Simulation summary

[r²SCAN] Fr2S2O6 (space group P63mc): mean Bader charge (Fr) = 0.94 e, mean Bader charge (S) = 3.28 e, mean Bader charge (O) = -1.41 e